Simulation summary

When ZrPdCuIn (P-43m, No. 215) is calculated with mBEEF, the D(E) averaged from about 0.4 eV below to about 0.4 eV above EF is 0.389 states/eV per atom.

We ran DFT (PBEsol) on Fe5Co5PtNi (Imm2, No. 44) ((001) biaxial strain, ε = +1%) and found that its longest center-to-vertex distance in the Pt coordination polyhedron is 2.941 Å and its (001) out-of-plane strain is -1.637 %.

When EuCa6 (R-3) (+2.4% biaxial strain in the (0001) plane, other dimensions held) is calculated with DFT (PBEsol) (remark: doubtful: the average over energy may be far from the value at the Fermi level itself, and can even change the other way), the D(E) averaged from about 0.2 eV below to about 0.2 eV above EF is 1.429 states/eV per atom.

We ran HSE06 hybrid DFT on La4AgS7 (C2/m, No. 12) ((010) biaxial strain, ε = +1.2%) (remark: doubtful: a missing or small moment may come from starting with too little spin, or none) and found that its computed bandgap energy is 0.00 eV.

We ran r²SCAN+D4 on C6H2B2Cl2Se4 (P-1, No. 2) and found that its electron effective mass m* is 1.18 m0.

When Nb4Mo3Ru (Pmmm, No. 47) ((001) biaxial strain, ε = -1%) is calculated with r2SCAN meta-GGA, the computed bandgap energy is 0.00 eV.

When Li2CeN2 (P-3m1, No. 164) is calculated with HSE06 hybrid DFT (remark: doubtful: it includes the strain energy of another functional's geometry), the ΔHf is -1.13 eV per atom.

When BaAuAlH6 (F-43m, No. 216) is calculated with PET-MAD-S 1.6 (machine-learned potential) (remark: without LO-TO splitting), the ω_max(Γ) is 1235 cm-1.

We ran PET-OMat-S (machine-learned potential) on Ge7Se6Te (C2/m, No. 12) and found that its ΔHf is -0.18 eV per atom.

When BeMg3S4 (P-43m, No. 215) is calculated with HSEsol, the computed bandgap energy is 4.55 eV.

When Ca4As2ClI (R3m) (R3m order with 10% unlike pairs) is calculated with DFT (PBEsol), the average volume per atom is 27.6 Å³/atom.

When V7Rh (I4/mmm) (-2% biaxial strain in the (001) plane) is calculated with r2SCAN meta-GGA, the mean biaxial stress (tension positive) is -7.652 GPa.